Within r2SCAN+rVV10, Rb2PbO3 (Cmc21) is found to have a density of 5.91 g/cm³, an energy above competing phases of -42 meV/atom and a cohesive energy of 3.62 eV/atom. When Rb2PbO3 (Pnma) is measured, the density is 5.69 g/cm³ (directly measured, not X-ray density).